First-principles data

| Crystal | Symmetry | Theory | Remark | Excess enthalpy over a mechanical mixture of Amm2 BeHg₃Te₄ and Amm2 BeHg₃S₄ [meV atom⁻¹] |
|---|---|---|---|---|
| BeHg₃Te₂S₂ | Amm2, #38 | r2SCAN50 | doubtful: it includes the strain energy of another functional's geometry | 62.08 |